Calculations on trigonal BaNbO2N (P31, #144) with r²SCANh yield a formation energy from the elements of -2.56 eV/atom.